Calculations on the etch step H(g) → H (on the site's neighbour Si), with the surface's Si-Si parted (the first reaction of H• near the Si-Si back bond of (*Ge)(*GeF)(*Si)SiF) on Si0.5Ge0.5(100)-(2×1):F (one F per dimer atom) (near the site: one Si that starts bonded to Si at 2.35, Si at 2.36, Si at 2.37 and Ge at 2.40 Å, 1.22 nm² cell) with r²SCAN+rVV10 (remark: its k-points omit Γ, so the gap may be too wide; one random arrangement of the alloy) yield a highest occupied level of the slab (before the step, relative to vacuum) of -7.05 eV and a lowest unoccupied level of the slab (before the step, relative to vacuum) of -5.64 eV. With r²SCAN+rVV10, we obtain for the etch step *AlBr2 + HBr(g) → *AlBr2-Br + H (on 1 O) (HBr splitting its H-Br bond; once the site has reacted with 2 HBr) on adsorbate-free (0001) surface of alpha-phase Al2O3 (A_cell = 1.37 nm²) (remark: the reference surface relaxed to a lower form; the site starts with other ligands than the equation's) a highest occupied level of the slab (before the step, relative to vacuum) of -7.01 eV, a lowest unoccupied level of the slab (before the step, relative to vacuum) of -2.63 eV and a change in the cell's outward dipole (with the products adsorbed, from the surface before the step) of -0.62 e Å. Calculations on the reaction O-H* + ZnEt2 → O-ZnEt* + C2H6 (first ligand exchange) on hydroxylated monoclinic ZrO2(001), with 7.5 bridging OH per nm² (A_cell = 1.07 nm²) with r²SCAN+rVV10 yield a highest occupied level of the slab (after the step, with any gaseous product gone, relative to vacuum) of -5.93 eV, a lowest unoccupied level of the slab (after the step, with any gaseous product gone, relative to vacuum) of -2.79 eV and a change in the cell's outward dipole (after the step, with any gaseous product gone, from the surface before the step) of -0.05 e Å. With r²SCAN+rVV10, we obtain for the reaction O-H* + O-P(NMe2)2* → (O)2P(NMe2)* + HNMe2 (later ligand exchange; following O-H* + P(NMe2)3 → O-P(NMe2)2* + HNMe2; the grafted P is bonded to one O of the surface) on a-SiO2 (4.1 OH/nm²) (A_cell = 1.45 nm²) (remark: one patch of a glass that a learned potential made) a highest occupied level of the slab (after the step, with any gaseous product gone, relative to vacuum) of -6.30 eV, a lowest unoccupied level of the slab (after the step, with any gaseous product gone, relative to vacuum) of -1.51 eV and a change in the cell's outward dipole (after the step, with any gaseous product gone, from the surface before the step) of -0.34 e Å. Calculations on the etch step (*Si)Si(OH)3 + H2O(g) + H2O(g) → *SiH + H2O(g) + Si(OH)4(g) (H2O breaking the last Si-Si back bond, with a second H2O as the proton's relay; once the site has reacted with 2 H2O) on Si(110) with a single hydrogen atom chemisorbed on each first-layer silicon atom (A_cell = 1.25 nm²) with r²SCAN+rVV10 (remark: its k-points omit Γ, so the gap may be too wide) yield a highest occupied level of the slab (before the step, relative to vacuum) of -5.21 eV and a lowest unoccupied level of the slab (before the step, relative to vacuum) of -3.14 eV. With r²SCAN+rVV10, we obtain for the etch step (*Ge)GeH(OH)2 → *GeH + Ge(OH)2(g) (Ge(OH)2 leaving) on Ge(111) with a single hydrogen atom chemisorbed on each first-layer germanium atom (A_cell = 1.25 nm²) (remark: its k-points omit Γ, so the gap may be too wide) a highest occupied level of the slab (before the step, relative to vacuum) of -4.74 eV, a lowest unoccupied level of the slab (before the step, relative to vacuum) of -3.25 eV and a highest occupied level of the slab (after the step, with any gaseous product gone, relative to vacuum) of -4.69 eV. Calculations on the reaction Ga-N-H* + Ti(NMe2)4 → Ga-N-Ti(NMe2)3* + HNMe2 (next cycle's ligand exchange; following N-H* + GaMe3 → N-GaMe2* + CH4 and then N-GaMe2* + NH3 → N-GaMe(NH2)* + CH4 and then N-GaMe(NH2)* + NH3 → N-Ga(NH2)2* + CH4; the grafted Ga is bonded to one N and one NH2 of the surface) on β-Si3N4(0001) with 6.0 NH2 and 6.0 NH per nm² (1.50 nm² cell) with r²SCAN+rVV10 yield a highest occupied level of the slab (after the step, with any gaseous product gone, relative to vacuum) of -4.51 eV, a lowest unoccupied level of the slab (after the step, with any gaseous product gone, relative to vacuum) of -1.36 eV and a change in the cell's outward dipole (after the step, with any gaseous product gone, from the surface before the step) of -0.51 e Å. With r²SCAN+rVV10, we obtain for the reaction O-H* + ZnEt2 → O-ZnEt* + C2H6 (first ligand exchange) on AlN (10-10) facet with one Al–OH bond per top Al and one N–H bond per top N (A_cell = 0.93 nm²) a highest occupied level of the slab (after the step, with any gaseous product gone, relative to vacuum) of -6.15 eV, a lowest unoccupied level of the slab (after the step, with any gaseous product gone, relative to vacuum) of -1.96 eV and a change in the cell's outward dipole (after the step, with any gaseous product gone, from the surface before the step) of -0.03 e Å. Calculations on the reaction GaMe3 → GaMe2* + Me* (dissociative adsorption) on bare monoclinic HfO2(-111) (1.31 nm² cell) with r²SCAN+rVV10 yield a highest occupied level of the slab (before the step, relative to vacuum) of -6.86 eV, a lowest unoccupied level of the slab (before the step, relative to vacuum) of -2.34 eV and a change in the cell's outward dipole (with the products adsorbed, from the surface before the step) of -0.09 e Å. Calculations on the reaction InCl(g) → InCl* (adsorption of a growth species) on pristine InP(110) (A_cell = 1.47 nm²) with r²SCAN+rVV10 (remark: its k-points omit Γ, so the gap may be too wide) yield a highest occupied level of the slab (before adsorption, relative to vacuum) of -5.62 eV, a lowest unoccupied level of the slab (before adsorption, relative to vacuum) of -3.66 eV, a highest occupied level of the slab (with the molecule adsorbed, relative to vacuum) of -5.53 eV and a lowest unoccupied level of the slab (with the molecule adsorbed, relative to vacuum) of -3.68 eV. With r²SCAN+rVV10, we obtain for the etch step *Ga + *OH + HCl(g) → *Ga-Cl + H2O(g) (HCl turning OH into H2O; once the site has reacted with 1 HCl) on bare β-Ga2O3(010) (1.37 nm² cell) (remark: the surface is metastable, as it has a lower form) a highest occupied level of the slab (after the step, with any gaseous product gone, relative to vacuum) of -6.74 eV, a lowest unoccupied level of the slab (after the step, with any gaseous product gone, relative to vacuum) of -4.89 eV and a change in the cell's outward dipole (after the step, with any gaseous product gone, from the surface before the step) of -0.15 e Å. With r²SCAN+rVV10, we obtain for the etch step (*NH)(*O)SiF2 + HF(g) + HF(g) → (*NH)SiF3 + *OH + HF(g) (HF breaking the Si-O back bond, with a second HF as the proton's relay; once the site has reacted with 1 HF) on amorphous Si2N2O surface with 1.7 NH2/nm², 3.4 OH/nm² and 3.4 NH/nm² (at the Si initially bonded to F at 1.58 and 1.60 Å, O at 1.62 Å and N at 1.68 Å, breaking its 1.62 Å bond, 1.18 nm² cell) (remark: its edge-sharing tetrahedra may be unusually reactive; one patch of a glass that a learned potential made; one site of one small amorphous model; the surface is metastable, as it has a lower form) a highest occupied level of the slab (after the step, with any gaseous product gone, relative to vacuum) of -6.22 eV, a lowest unoccupied level of the slab (after the step, with any gaseous product gone, relative to vacuum) of -1.75 eV and a change in the cell's outward dipole (after the step, with any gaseous product gone, from the surface before the step) of -0.46 e Å. With r²SCAN+rVV10, we obtain for the reaction SiH3(NiPr2) → SiH3* + NiPr2* (dissociative adsorption) on bare anatase TiO2(101) (1.16 nm² cell) a highest occupied level of the slab (before the step, relative to vacuum) of -7.86 eV, a lowest unoccupied level of the slab (before the step, relative to vacuum) of -4.97 eV and a change in the cell's outward dipole (at the transition state, from the surface before the step) of 0.17 e Å. Calculations on a neutral In atom on Si's site in H-covered Si(001)-2×1, strained by −1.5% in its plane (2.29 nm² cell) with r²SCAN+rVV10 (remark: its k-points omit Γ, so the gap may be too wide) yield a highest occupied level of the slab (with In in the third atomic layer (between the dimer rows), relative to vacuum) of -4.98 eV, a lowest unoccupied level of the slab (with In in the third atomic layer (between the dimer rows), relative to vacuum) of -4.77 eV, a highest occupied level of the slab (with In in the third atomic layer (under a dimer row), relative to vacuum) of -5.03 eV and a lowest unoccupied level of the slab (with In in the third atomic layer (under a dimer row), relative to vacuum) of -4.82 eV. With r²SCAN+rVV10, we obtain for the etch step *Y + *OH + HCl(g) → *Y-Cl + H2O(g) (HCl turning OH into H2O; once the site has reacted with 1 HCl) on bare bixbyite Y2O3(111) (1.94 nm² cell) a highest occupied level of the slab (before the step, relative to vacuum) of -5.76 eV, a lowest unoccupied level of the slab (before the step, relative to vacuum) of -2.25 eV and a change in the cell's outward dipole (at the transition state, from the surface before the step) of -0.35 e Å. Calculations on the reaction Si2Cl6 → SiCl3* + SiCl3* (dissociative adsorption; SiCl3 = trichlorosilyl) on bare Cu2O(111) (A_cell = 1.24 nm²) with r²SCAN+rVV10 (remark: other bonds change too) yield a highest occupied level of the slab (after the step, with any gaseous product gone, relative to vacuum) of -5.33 eV, a lowest unoccupied level of the slab (after the step, with any gaseous product gone, relative to vacuum) of -4.94 eV and a change in the cell's outward dipole (after the step, with any gaseous product gone, from the surface before the step) of -0.14 e Å. With r²SCAN+rVV10, we obtain for the reaction N-H* + InMe3 → N-InMe2* + CH4 (first ligand exchange) on GaN (10-10) facet with one Ga–NH2 bond per top Ga and one N–H bond per top N (A_cell = 0.99 nm²) a highest occupied level of the slab (after the step, with any gaseous product gone, relative to vacuum) of -5.13 eV, a lowest unoccupied level of the slab (after the step, with any gaseous product gone, relative to vacuum) of -3.10 eV and a change in the cell's outward dipole (after the step, with any gaseous product gone, from the surface before the step) of -0.31 e Å.